DFT results

LiRh6As4 in P-6m2
functional: r²SCAN
density: 9.27 g/cm³
energy above competing phases: -10 meV/atom
cohesive energy: 4.74 eV/atom
states at Fermi level: 0.44 per eV per atom